First-principles data

At the DFT-r2SCAN level, the (21-30) surface of AgCuAl2O4 [P-6m2] shows a surface energy of 1.39 J/m².
According to DFT-r2SCAN, NdW2O7 [Cmcm] has a density of 8.21 g/cm³, an energy above competing phases of 105 meV/atom and a states at Fermi level of 0.11 per eV per atom.